## Mg3BeAl8O16 in P63mc
r2SCAN results
electrons per atom (filled shells, Al 3p): 0.7
band centre from the valence band top (filled shells, Al 3p): -3.24 eV
electrons per atom (filled shells, O 2p): 5.2
band centre from the valence band top (filled shells, O 2p): -2.18 eV

## cubic ZnAuMgSc in F-43m
r2SCAN results
electrons per atom (filled shells, Sc 3d): 2.3
band centre from the Fermi level (filled shells, Sc 3d): -1.88 eV
electrons per atom (filled shells, Au 5d): 9.7
band centre from the Fermi level (filled shells, Au 5d): -5.11 eV
electrons per atom (filled shells, Zn 3d): 10
band centre from the Fermi level (filled shells, Zn 3d): -7.47 eV

## trigonal ScHgTlF6 in P312
r2SCAN results
electrons per atom (filled shells, Sc 3d): 1.0
band centre from the valence band top (filled shells, Sc 3d): -3.39 eV
electrons per atom (filled shells, F 2p): 5.6
band centre from the valence band top (filled shells, F 2p): -2.76 eV

## orthorhombic V3ZrC in Pnma
r2SCAN results
electrons per atom (filled shells, Zr 4d): 3.1
band centre from the Fermi level (filled shells, Zr 4d): -1.64 eV
electrons per atom (filled shells, V 3d): 3.9
band centre from the Fermi level (filled shells, V 3d): -1.52 eV
electrons per atom (filled shells, C 2p): 3.4
band centre from the Fermi level (filled shells, C 2p): -3.91 eV

## cubic CdBa2PoO6 in Fm-3m
r2SCAN results
electrons per atom (filled shells, Ba 5p): 5.9
band centre from the valence band top (filled shells, Ba 5p): -10.75 eV
electrons per atom (filled shells, Cd 4d): 9.9
band centre from the valence band top (filled shells, Cd 4d): -6.32 eV
electrons per atom (filled shells, Po 6p): 1.3
band centre from the valence band top (filled shells, Po 6p): -4.41 eV

## trigonal In2AgCsBr8 in P-3
r2SCAN+rVV10 results
electrons per atom (filled shells, In 5p): 1.5
electrons per atom (filled shells, Br 4p): 5.4
band centre from the valence band top (filled shells, Br 4p): -1.97 eV

## triclinic C15H10ClFO3S in P-1
r2SCAN+rVV10 results
electrons per atom (filled shells, S 3p): 1.6
band centre from the valence band top (filled shells, S 3p): -7.30 eV
electrons per atom (filled shells, Cl 3p): 5.1
band centre from the valence band top (filled shells, Cl 3p): -3.03 eV
electrons per atom (filled shells, F 2p): 5.2
band centre from the valence band top (filled shells, F 2p): -5.94 eV

## monoclinic Nb4Zr in C2/m
r2SCAN results
electrons per atom (filled shells, Zr 4d): 3.1
band centre from the Fermi level (filled shells, Zr 4d): -1.57 eV
electrons per atom (filled shells, Nb 4d): 4.3
band centre from the Fermi level (filled shells, Nb 4d): -1.59 eV

## cubic MnNiLa2O6 in Fm-3m
r2SCAN+U results
electrons per atom (filled shells, La 5d): 1.1
band centre from the valence band top (filled shells, La 5d): -3.40 eV
electrons per atom (filled shells, La 4f): 0.2
band centre from the valence band top (filled shells, La 4f): -2.39 eV
electrons per atom (filled shells, Ni 3d): 8.1
band centre from the valence band top (filled shells, Ni 3d): -3.02 eV

## monoclinic SnAg6Mg2 in C2/m
r2SCAN results
electrons per atom (filled shells, Ag 4d): 9.9
band centre from the Fermi level (filled shells, Ag 4d): -5.15 eV
electrons per atom (filled shells, Sn 5s): 1.7
band centre from the Fermi level (filled shells, Sn 5s): -7.62 eV
electrons per atom (filled shells, Sn 5p): 3.7
band centre from the Fermi level (filled shells, Sn 5p): -3.18 eV

## La(SH)2Br in P21/m
r2SCAN results
electrons per atom (filled shells, La 5d): 1.6
electrons per atom (filled shells, La 4f): 0.2
band centre from the valence band top (filled shells, La 4f): -1.48 eV
electrons per atom (filled shells, H 1s): 0.5
band centre from the valence band top (filled shells, H 1s): -4.76 eV
electrons per atom (filled shells, S 3p): 4.6

## tetragonal Ir6FeMg in P4/mmm
r2SCAN results
electrons per atom (filled shells, Fe 3d): 6.5
band centre from the Fermi level (filled shells, Fe 3d): -3.55 eV
electrons per atom (filled shells, Ir 5d): 8.0
band centre from the Fermi level (filled shells, Ir 5d): -3.24 eV

## Ni2RuZnC in P4/mmm
r2SCAN results
electrons per atom (filled shells, C 2p): 3.4
band centre from the Fermi level (filled shells, C 2p): -5.93 eV

## monoclinic Nb2Ti4Ge3C3 in C2/c
r2SCAN results
electrons per atom (filled shells, Ge 4p): 2.8
band centre from the Fermi level (filled shells, Ge 4p): -3.37 eV
electrons per atom (filled shells, C 2p): 3.3
band centre from the Fermi level (filled shells, C 2p): -4.09 eV

## monoclinic BaBeAsO4F in Cc
r2SCAN results
electrons per atom (filled shells, Ba 5p): 5.9
band centre from the valence band top (filled shells, Ba 5p): -9.81 eV
electrons per atom (filled shells, As 4s): 0.5
band centre from the valence band top (filled shells, As 4s): -7.85 eV
electrons per atom (filled shells, As 4p): 1.2
band centre from the valence band top (filled shells, As 4p): -4.27 eV

## orthorhombic ordered Hf0.25Zr0.75 in Pmmn
r2SCAN results
electrons per atom (filled shells, Hf 5d): 3.0
band centre from the Fermi level (filled shells, Hf 5d): -1.61 eV
electrons per atom (filled shells, Zr 4d): 3.1
band centre from the Fermi level (filled shells, Zr 4d): -1.61 eV